DFT results

| Formula | System | Method | Remark | Result |
|---|---|---|---|---|
| Si_Ni substitutional defect at the Σ5 (310)[001] symmetric tilt GB in NiSi₂ (fluorite) | segregation site: Ni, 0.2 Å from the GB plane, GB area per antisite atom 0.92 nm² | r2SCAN meta-GGA | not checked against measurements | E_seg relative to a substitutional site in bulk NiSi₂ (negative if bound) -1.60 eV |
| S substituting for Si at the coincidence interface of Si-terminated NiSi2(111) with Ti-terminated TiN(111) | area per solute 0.88 nm², supercell with 7:12 surface cells, rotation angle 10.9°, in-plane strains in TiN of -2.8% and -2.8% | DFT (PBEsol) | not checked against measurements; an idealized interface, with no sites tried inside the TiN | min E_seg vs. substitutional solute in bulk NiSi₂ (E_seg < 0: segregation favored) -1.31 eV |